{"compound": "AlAs", "space_group": "F-43m", "system": "Te on As's site at the intrinsic stacking fault on (111), charge +1", "method": "r2SCAN meta-GGA", "Bader charge of Te (on the site nearest the fault plane) [e]": -1.49, "distance from Te to its nearest atom (on the site nearest the fault plane) [Å]": 2.691, "Bader charge of Te (far from the fault) [e]": -1.49, "distance from Te to its nearest atom (far from the fault) [Å]": 2.688}
{"compound": "Si", "space_group": "Fd-3m", "system": "(111) cleavage through a layer of substitutional Te on Si sites, tellurium sheet concentration 1.95/nm², equivalent to 1 in every 4 primitive planar cells, neutral supercell, split at an interlayer distance of 2.36 Å and then relaxed, Te on the exposed face", "method": "r2SCAN meta-GGA", "Bader charge of Te [e]": -0.51, "shortest Te-Si distance [Å]": 2.617, "height of Te above the outermost host atom [Å]": -0.03}